Q: What does PBEsol on HSE06 geometries give for phosphorus at the silicon position in HfSiO4 (I4_1/amd) (charge -2, spin 1/2, about C1 symmetry, nucleus: O with 2 Hf at 1.93 to 2.01 Å, 2.62 Å from the atom with the most spin) (remark: this charge is never the stable one)?
A: The a_iso(¹⁷O) is -28.9 MHz, the electron–nuclear dipolar coupling constant T for ¹⁷O (A∥ = A_iso + 2T) is -3.11 MHz, the ¹⁷O nuclear quadrupole coupling e²Qq/h is 1.22 MHz and the Voronoi spin population of the atom is 0.034 electrons.

Task: estimate the PBE0-D3(BJ)//ωB97X-D3(BJ) result for gas-phase Ni(CO)2⁺ production via e⁻ + Ni(CO)3 → Ni(CO)2⁺ + CO + 2e⁻ (remark: not checked against measurements; the double hybrid and the other functionals disagree).
Answer: thermodynamic threshold (T = 0 K) 8.96 eV

Task: estimate the rev-vdW-DF2//r2SCAN+rVV10 result for the reaction O-H* + O-HfCl3* → (O)2HfCl2* + HCl (later ligand exchange; following O-H* + HfCl4 → O-HfCl3* + HCl; the grafted Hf is bonded to two O and one OH of the surface; one surface proton has also moved) on hydroxylated m-HfO2(001) with 7.6 bridging OH groups per nm² (A = 1.06 nm² per surface cell) (remark: r2SCAN+rVV10 missed its lab check on barriers; may be largely strain; the saddle may be that of another motion).
Answer: activation barrier 1.31 eV, reverse activation energy from an intermediate 0.72 eV and maximum uphill energy along the full pathway through desorption, from any state to any later one 1.62 eV

Q: What does ωB97M-V/SMD//B3LYP-D4 with no outer waters give for [TaF4(OH)2]− in water (singlet state, octahedral geometry)?
A: The Ta partial atomic charge (IAO) is 2.14 e, the average F ligand charge (IAO) is -0.58 e, the IAO group charge averaged over the hydroxide ligands is -0.41 e and the max q_IAO(H) is 0.416 e.

Q: What does optB88-vdW//r2SCAN+rVV10 give for the reaction [C4H9S]* + MoCl5 → Cl* + [C4H9S]MoCl4 at a full inhibitor layer of butanethiol (bound by BuSH → C4H9S* + ½ H2; 5.7 per nm²) on bare Ru(0001) (1.57 nm² cell) (remark: not checked against measurements; the separated products may be too high)?
A: The E(separated products) − E(separated reactants) is 0.69 eV.

Q: What does rev-vdW-DF2 give for Ni(acac)2* → Ni(CH3C(O)CHC(CH2)O)(acac)* + H* on Ni(111) (acac: acetylacetonate) (remark: this method puts whole depositions too far uphill)?
A: The energy of reaction with all species adsorbed separately is -0.30 eV.

Q: What does HSE06 give for interstitial H in amorphous InGaZnO4 (mean over samples) (remark: a learned potential made the glass; not checked against measurements; the RPA puts such levels lower in energy)?
A: The +1/-1 charge-state transition level measured downward from the CBM (each charge at its preferred site, non-hydride configurations excluded at -1) is -0.85 eV.

Q: What does r2SCAN+rVV10 give for monoclinic (P21/c) Hf0.5Zr0.5O2 with Dy on 12.5% of the cation sites and compensating vacancies on 3.12% of the O sites (stress-free, one quasi-random Hf14Zr14Dy4O62 cell) (remark: not checked against measurements)?
A: The mean high-frequency relative permittivity is 4.60.

Task: estimate the HSE06-D3(BJ)//r2SCAN+rVV10 with a ωB97M-V cluster correction result for the etch step (*CH2)SiF2(CH3) + HF(g) + NH3(g) → *CH3 + NH3(g) + SiF3(CH3)(g) (HF breaking the last Si-C back bond, with NH3 as the proton's relay) on SiO2(101) surface in the α-cristobalite phase with a silanol number of 4.9 OH/nm² (single silanols) (simulation cell of 1.63 nm²) (remark: not checked against measurements).
Answer: net energy change from isolated reactants to isolated products -1.10 eV, energy change on forming the adsorbed products from the separated reactants -2.10 eV and desorption energy E_des of both gas-phase products 1.00 eV

Q: What does r2SCAN+rVV10 give for the reaction Hf-O + H2O → Hf-OH + H-O of one molecule with one Hf-O bond in HfAl2O5 glass (for one 2.23 Å bond chosen as representative, with 5 O around the Hf under attack and 1 Al plus 2 Hf around the leaving O, at 100° and 140° to the bond) (remark: this method missed its lab check on reaction energies; a learned potential made the glass; other bonds change too; the search is unsure in glasses with a metal; the molecule falls apart with no barrier)?
A: The ΔEr with respect to the isolated gas molecule and the empty glass host (exothermic if < 0) is 0.16 eV.

Task: estimate the r2SCAN+rVV10 result for the reaction Al-O + H2O → Al-OH + H-O of one molecule with one Al-O bond in Zr2Al2O7 glass (attack at Al with 5 O nearest neighbors, breaking a typical 1.81 Å bond to O, which has 1 Al and 2 Zr neighbors and bond angles of 112° and 133° with that bond) (remark: barely checked against measurements; a learned potential made the glass; other bonds change too; probably about 0.2 eV too low, to judge by coupled cluster on molecules; the search is unsure in glasses with a metal; includes the molecule's move from another atom, where it may react more easily; the attacked bond doesn't fully break; a higher saddle may lie on the way).
Answer: transition-state energy above the molecule's lowest state beside the bond 0.42 eV

Q: What does r2SCAN + Boltzmann transport with a constant mean free path give for low-temperature LaIr2Si2 (DFT-r2SCAN optimised crystal structure) (remark: not checked against measurements)?
A: The transverse ordinary magnetoresistance Δρ/ρ0 (three-axis mean, B × mean free path = 100 T·nm) is 0.38 %, the transverse ordinary magnetoresistance Δρ/ρ0 (three-axis mean, B × mean free path = 1000 T·nm) is 17 %, the longitudinal orbital MR ratio [ρ(B) − ρ(0)]/ρ(0) at Bℓ = 100 T nm, three-axis mean is 0.19 % and the longitudinal orbital MR ratio [ρ(B) − ρ(0)]/ρ(0) at Bℓ = 1000 T nm, three-axis mean is 12 %.

Q: What does optB88-vdW//rev-vdW-DF2 give for MoO adsorbed on the Mo(110) surface precovered with 7.1 × 10^14 C atoms/cm² (in-plane cell area 1.12 nm²) (remark: the same calculation in rev-vdW-DF2 missed its lab check on clean surfaces; the surface itself rearranges; the layer rearranges into a higher form than its reference, and a lower one may exist; the layer has a lower arrangement that the search missed; the search may have missed a lower arrangement of the layer; may include a further rebuilding of the surface)?
A: The E_form (ref. Mo(s), H2O(g), H2(g)) is -2.28 eV and the adsorption energy penalty vs. the clean surface (positive = weaker binding) is -1.87 eV.

Q: What does r2SCAN+rVV10 give for polar orthorhombic (Pca21) ZrO2 with Ca on 3.12% of the cation sites and compensating vacancies on 1.56% of the O sites ((111) film at +3% biaxial strain, one quasi-random Zr31CaO63 cell, uniform polarization reversal with oxygen crossing the cation planes, through Pbcm) (remark: not checked against measurements)?
A: The energy barrier for polarization reversal is 149.8 meV per formula unit, the energy difference between the reversed and initial states at fixed dopant positions is -3.6 meV per formula unit, the half of the polarisation reversal 2P_s along the c-axis is 79.4 μC cm⁻² and the Ps (⊥ film plane) is 44.5 μC cm⁻².

Task: estimate the r2SCAN+rVV10 result for a rearranged form of bare β-Ga2O3(010), after adsorbing 5.1 HBr per nm² (1.37 nm² cell) (remark: a rebuilt layer, which a real surface needn't reach; from a provisional projection).
Answer: average Ga-O back-bond ICOHP before surface modification (bonds that stay intact, surface Ga that receives 1 added Br) -4.55 eV and ⟨ICOHP⟩ of intact Ga–O backbonds, after modification, surface Ga with 1 added Br -5.02 eV

Task: estimate the transition-state theory on rev-vdW-DF2//r2SCAN+rVV10 result for bis(ethylcyclopentadienyl)ruthenium adsorbed on a full inhibitor layer of trichloro(propyl)silane (bound by Si(nPr)Cl3 → SiC3H7Cl2* + Cl*; 1.7 per nm²) on clean TiN(100) (A = 1.78 nm² per cell) (remark: not checked against measurements; with estimated vibrations).
Answer: Arrhenius activation energy Ea,des for desorption of the intact molecule, T = 250 °C 0.68 eV, log10(k_des/s⁻¹) for molecular desorption at 150 °C 10.1, log10(k_des/s⁻¹) for molecular desorption at 250 °C 11.7 and log10(k_des/s⁻¹) for molecular desorption at 350 °C 12.7

Task: estimate the r2SCAN on r2SCAN+rVV10 geometries result for a surface Ir atom (bonded to 9 Ir, and to Br of the adsorbate; 1.2 Å below the adsorbate-free surface's top heavy atom) beside intact adsorbed Br2 on Ir(111)-(2×2) with 0.25 ML of O in fcc sites (0.98 nm⁻² coverage) (remark: at best metastable, as a reacted form is lower).
Answer: ground-state partial charge on Ir from Bader analysis 0.01 e and net Bader charge of the core-ionized iridium atom, core-hole charge included -0.15 e

Task: estimate the r2SCAN + a Boltzmann size-effect model result for ScGe2 (Cmcm) ((101) top surface, current in that plane and perpendicular to [10-1], single crystal with fully diffuse surfaces) (remark: not checked against measurements; its bulk resistivity comes from a calculation that missed its lab check).
Answer: square-wire resistivity at 295 K and 5 nm linewidth 75.9 μΩ-cm, square-wire resistivity at 295 K and 10 nm linewidth 52.9 μΩ-cm and square-wire resistivity at 295 K and 20 nm linewidth 41.5 μΩ-cm

Task: estimate the HSE06 result for ruthenium at an interstitial site in m-ZrO2 (remark: a lower state may be missing; this method missed its lab check).
Answer: lowest stable net charge -2 e

Q: What does LAK + Boltzmann transport with a constant relaxation time give for LuPtAl (Pnma) (r2SCAN cell and atomic positions, with c > a > b) (remark: the same calculation in r2SCAN missed its lab check on Hall coefficients for a constant mean free path; the mean Hall coefficient's sign depends on the scattering that is assumed)?
A: The ordinary RH (B ∥ a, B → 0, 295 K) is 3.97 ×10⁻¹⁰ m³/C, the ordinary low-field Hall coefficient RH for B ∥ b at 295 K (negative for electrons) is 3.14 ×10⁻¹⁰ m³/C, the normal Hall coefficient at 295 K in a weak magnetic field parallel to c (negative for n-type conduction) is 3.41 ×10⁻¹⁰ m³/C and the ordinary RH at 295 K (low-field limit, directional average, negative if electron-like) is 3.51 ×10⁻¹⁰ m³/C.

Task: estimate the r2SCAN result for a C dangling bond (backed by three C, a C on a Si site of the top layer) near the interface of SiO2 on the polar faces of 4H-SiC (model 4) (0.9 Å into the 4H-SiC from interface 1, the Si face, (0001), of 4H-SiC against SiO2, total charge 0, reaction: C-H + HF → C-F + H2) (remark: one path at one site in one model; an end point may not be fully relaxed; more than one step, with one saddle converged; a lower spin state wasn't relaxed; only H's modes are counted; not checked against measurements).
Answer: zero-point energy contribution to the forward reaction barrier for hydrogen (¹H) -0.311 eV, zero-point correction to the forward migration or reaction barrier for ²H -0.220 eV, zero-point contribution to the barrier of the back reaction with hydrogen -0.064 eV, ZPVE correction to the reverse reaction barrier with D -0.045 eV, zero-point energy of the products minus that of the reactants, with hydrogen -0.247 eV and ZPE correction to the reaction energy (D) -0.175 eV

Q: What does TASK on r2SCAN geometries give for the intrinsic SF on (111) in CdTe (F-43m) (3% compressive strain normal to the plane, including the work done against the constant normal stress, periodic repeat of 51 Å) (remark: not checked against measurements; a shift away from the gap comes only from the repetition)?
A: The computed BGN is -0.017 eV, the ΔE_VBM (E_VBM minus that of the perfect crystal) is -0.006 eV and the CBM shift relative to the perfect crystal is 0.010 eV.

Q: What does r2SCAN+rVV10 give for the reaction SiCl2(g) → SiCl2* (addition to dangling bonds; the Si atom bridges the two sites) at two bonded surface atoms (bare Si and bare Si) on Si(110) with H termination away from the reaction site (A = 1.25 nm² per surface cell)?
A: The zero-point energy correction to the reaction energy from the separated reactants to the product is 0.08 eV.

Task: estimate the r2SCAN+rVV10 result for Pca2₁ HfO2 with Lu on 3.12% and Ta on 3.12% of the cation sites (relaxed lattice parameters and positions (zero stress), one Hf30LuTaO64 SQS, no configurational averaging).
Answer: mass per unit volume 10.544 g cm⁻³ and effective polar phonon wavenumber 310 1/cm